Q: What does SCAN give for cesium scandium bromide (CsScBr3) in Pm-3m, cubic?
A: The volume is 32 Å³/atom.